Ru(acac)2(CO)2 adsorbed on Ru(0001) precovered with 15.7 Si per nm², 1.59 nm² cell, acac: acetylacetonate
functional: optB88-vdW//rev-vdW-DF2
remark: the same calculation in rev-vdW-DF2 missed its lab check on clean surfaces; the search may have missed a lower arrangement of the layer
adsorption energy E_ads (negative = bound): -1.10 eV